Computed values

a 6-atom Ti cluster on monolayer MoSe2 / r²SCAN+rVV10 (remark: this method missed its lab check; reactions weren't searched for, so a lower one may exist) / energy difference E(surface bonds broken) − E(lowest intact form) -3.23 eV
adsorbed Rh4 cluster on an α-cristobalite SiO₂(101) slab with areal densities of 2.4 nm⁻² for OSi(CH3)3 and 2.4 nm⁻² for OH / r²SCAN+rVV10 (remark: this method missed its lab check; reactions weren't searched for, so a lower one may exist) / energy difference E(surface bonds broken) − E(lowest intact form) -1.43 eV
2-atom niobium nucleus on the clean distorted cubic TaN(100) surface / DFT (PBEsol) (remark: a soft, vacancy-free slab, unlike the real crystal; the same calculation in r2SCAN+rVV10 missed its lab check; reactions weren't searched for, so a lower one may exist) / energy difference E(surface bonds broken) − E(lowest intact form) -0.05 eV